- Eu<sub>2</sub>(CN<sub>2</sub>)Cl<sub>2</sub> (No. 12), at 300 K: DFT-r2SCAN κ<sub>L</sub> along a in a single 100 nm grain 2.9 W/m-K, intragranular κ<sub>lat</sub> along the b axis (grain size 100 nm) 2.7 W/m-K, intragranular κ<sub>lat</sub> along the c axis (grain size 100 nm) 1.9 W/m-K
- zinc tantalate (No. 150), at 300 K: DFT-r2SCAN κ<sub>L</sub> along a in a single 100 nm grain 3.0 W/m-K, intragranular κ<sub>lat</sub> along the b axis (grain size 100 nm) 3.0 W/m-K, intragranular κ<sub>lat</sub> along the c axis (grain size 100 nm) 4.0 W/m-K
- Cr2S2IBr (Pmm2), at 300 K: r²SCAN+rVV10 κ<sub>L</sub> along a in a single 100 nm grain 8.8 W/m-K, intragranular κ<sub>lat</sub> along the b axis (grain size 100 nm) 6.1 W/m-K, intragranular κ<sub>lat</sub> along the c axis (grain size 100 nm) 0.45 W/m-K
- FeCr2O4 (I41/amd), at 600 K: r²SCAN+U κ<sub>L</sub> along a in a single 100 nm grain 5.7 W/m-K, intragranular κ<sub>lat</sub> along the b axis (grain size 100 nm) 5.7 W/m-K, intragranular κ<sub>lat</sub> along the c axis (grain size 100 nm) 5.5 W/m-K
- V(CO3)2 (P21/c), at 600 K: r²SCAN+U κ<sub>L</sub> along a in a single 100 nm grain 2.5 W/m-K, intragranular κ<sub>lat</sub> along the b axis (grain size 100 nm) 0.92 W/m-K, intragranular κ<sub>lat</sub> along the c axis (grain size 100 nm) 2.2 W/m-K
- La<sub>3</sub>AlCrS<sub>7</sub> (No. 4), at 600 K: DFT-r2SCAN κ<sub>L</sub> along a in a single 100 nm grain 0.54 W/m-K, intragranular κ<sub>lat</sub> along the b axis (grain size 100 nm) 0.69 W/m-K, intragranular κ<sub>lat</sub> along the c axis (grain size 100 nm) 0.56 W/m-K
- aluminium antimonate (No. 65), at 600 K: DFT-r2SCAN κ<sub>L</sub> along a in a single 100 nm grain 12 W/m-K, intragranular κ<sub>lat</sub> along the b axis (grain size 100 nm) 8.2 W/m-K, intragranular κ<sub>lat</sub> along the c axis (grain size 100 nm) 18 W/m-K
- monoclinic fergusonite-type holmium orthoniobate, at 300 K: DFT-r2SCAN κ<sub>L</sub> along a in a single 100 nm grain 4.0 W/m-K, intragranular κ<sub>lat</sub> along the b axis (grain size 100 nm) 3.1 W/m-K, intragranular κ<sub>lat</sub> along the c axis (grain size 100 nm) 4.3 W/m-K
- Co2GeO3 (P-1), at 300 K: r²SCAN+U κ<sub>L</sub> along a in a single 100 nm grain 3.3 W/m-K, intragranular κ<sub>lat</sub> along the b axis (grain size 100 nm) 2.6 W/m-K, intragranular κ<sub>lat</sub> along the c axis (grain size 100 nm) 3.4 W/m-K
- CuNiAuO<sub>4</sub> (No. 74), at 300 K: r²SCAN+U (remark: metallic, and in good metals electrons carry most of the heat; the lattice part leaves out scattering by electrons, so may be too high) κ<sub>L</sub> along a in a single 100 nm grain 4.3 W/m-K, intragranular κ<sub>lat</sub> along the b axis (grain size 100 nm) 5.2 W/m-K, intragranular κ<sub>lat</sub> along the c axis (grain size 100 nm) 4.5 W/m-K
- NiTi<sub>2</sub>O<sub>2</sub>(PO<sub>4</sub>)<sub>2</sub> (No. 14), at 600 K: r²SCAN+U κ<sub>L</sub> along a in a single 100 nm grain 2.9 W/m-K, intragranular κ<sub>lat</sub> along the b axis (grain size 100 nm) 2.6 W/m-K, intragranular κ<sub>lat</sub> along the c axis (grain size 100 nm) 2.6 W/m-K
- Sr3Fe3NbSi2O14 (P321), at 300 K: r²SCAN+U κ<sub>L</sub> along a in a single 100 nm grain 1.1 W/m-K, intragranular κ<sub>lat</sub> along the b axis (grain size 100 nm) 1.1 W/m-K, intragranular κ<sub>lat</sub> along the c axis (grain size 100 nm) 1.6 W/m-K
- Rb2YBiSe4 (P2/m), at 600 K: r²SCAN+rVV10 κ<sub>L</sub> along a in a single 100 nm grain 0.88 W/m-K, intragranular κ<sub>lat</sub> along the b axis (grain size 100 nm) 1.1 W/m-K, intragranular κ<sub>lat</sub> along the c axis (grain size 100 nm) 0.66 W/m-K
- Sr<sub>3</sub>Si<sub>2</sub>As<sub>4</sub> (No. 15), at 600 K: r²SCAN+rVV10 κ<sub>L</sub> along a in a single 100 nm grain 1.6 W/m-K, intragranular κ<sub>lat</sub> along the b axis (grain size 100 nm) 1.3 W/m-K, intragranular κ<sub>lat</sub> along the c axis (grain size 100 nm) 1.4 W/m-K
- MgInAlS<sub>4</sub> (No. 82), at 600 K: DFT-r2SCAN κ<sub>L</sub> along a in a single 100 nm grain 2.0 W/m-K, intragranular κ<sub>lat</sub> along the b axis (grain size 100 nm) 2.0 W/m-K, intragranular κ<sub>lat</sub> along the c axis (grain size 100 nm) 2.6 W/m-K
- MgFeCrO<sub>4</sub> (No. 74), at 600 K: r²SCAN+U κ<sub>L</sub> along a in a single 100 nm grain 7.8 W/m-K, intragranular κ<sub>lat</sub> along the b axis (grain size 100 nm) 8.6 W/m-K, intragranular κ<sub>lat</sub> along the c axis (grain size 100 nm) 7.2 W/m-K